1. Ba2PtB10 (space group #55), temperature: 300, bands: hse06, doping: 20: Boltzmann transport with scattering in proportion to the density of states (r²SCAN's bands fitted to HSE06's, with spin-orbit coupling) Seebeck coefficient at room temperature and an electron concentration of 10²⁰ cm⁻³ with a scattering rate proportional to the density of states -28 uV/K, thermoelectric power for 10²⁰ holes/cm³ at room temperature in the DOS scattering model 86 uV/K